Calculated properties

Pd₅AuAl₉ (#12), closely spaced impurity pair / DFT (r2SCAN) / shortest distance between the two Au atoms: 3.028 Å